formula  space group  method  result  experiment
cubic AcPd₄Cd  F4̄3m  r²SCAN  shortest Pd–Pd bond length 2.72 Å; Pd–Cd nearest-neighbor distance 3.21 Å; Ac–Pd nearest-neighbor distance 3.22 Å  -
orthorhombic MgIn₈Ga₂  Cmmm  r²SCAN  ε1 at 633 nm -41; absorptive part ε2 of the complex permittivity for 633 nm light 17  -
rhombohedral La₆AgTe₈  R3̄  r2SCAN+rVV10  Ag 4d PDOS per atom integrated over occupied states 9.9; occupied Ag 4d band center relative to the Fermi level -5.14 eV; La 5d PDOS per atom integrated over occupied states 2.1; La 4f PDOS per atom integrated over occupied states 0.2; occupied La 4f band center relative to the Fermi level -2.53 eV; Te 5s PDOS per atom integrated over occupied states 1.6  -
monoclinic K₂Zn₂TeO₆  C2/m  HSE06  calculated smallest valence-to-conduction band separation at the same k-point 4.11 eV; calculated fundamental gap including spin–orbit effects 4.03 eV; calculated direct gap Eg,dir with spin-orbit coupling included 4.11 eV  -
tetragonal Ir₂TaGa  I4/mmm  r²SCAN  Fermi-level DOS including spin-orbit effects 0.13 per eV per atom  -
monoclinic Ba₂SrAl₂Sb₄  C2/m  r2SCAN+rVV10  average volume per atom 33.4 Å^3/atom  -
Ca2MgAg3  P-3m1  r²SCAN  unscreened plasma frequency 4.75 eV; rms electron group velocity at EF 6.23 ×10⁵ m/s; product of resistivity and mean free path 14.9 ×10⁻¹⁶ Ω m²; lowest Drude plasma frequency 4.64 eV; ωp,max 4.80 eV; best-axis ρλ 14.3 ×10⁻¹⁶ Ω m²  -
orthorhombic CaSO₄  Pmn2₁  r²SCAN  band gap pressure coefficient 85.1 meV/GPa; calculated volume deformation potential of the band gap aV -5.04 eV; calculated derivative of the smallest direct gap with respect to ln V -7.03 eV; bulk modulus 59.3 GPa  CaSO4 (anhydrite, Cmcm): bulk modulus = 56.1 GPa (isotropic polycrystal average)